{"formula": "LaZr3", "sg": "Pmm2", "xc": "rMS-RPBEl", "mean atomic volume [Å³/atom]": 26}
{"formula": "Mg5ZnO6", "sg": "P-4m2", "case": "at 1.5 GPa", "xc": "DFT (PBEsol)", "lowest zone-centre optic mode frequency (negative when imaginary) [cm-1]": 129.6, "average lattice thermal conductivity at 300 K [W m⁻¹ K⁻¹]": 25.37, "κ_ph(300 K) perpendicular to the c axis [W m⁻¹ K⁻¹]": 24.13, "κ_ph ∥ c at 300 K [W m⁻¹ K⁻¹]": 27.85, "average lattice thermal conductivity of the isotopically pure crystal at 300 K [W m⁻¹ K⁻¹]": 26.62}
{"formula": "AuPdAgIn", "sg": "Pmmm", "xc": "optB88-vdW", "formation enthalpy [eV atom⁻¹]": -0.2}
{"formula": "ordered PbHg0.5Zn1.5O3", "sg": "P3m1", "xc": "DFT-LDA", "formation enthalpy [eV atom⁻¹]": -1.2}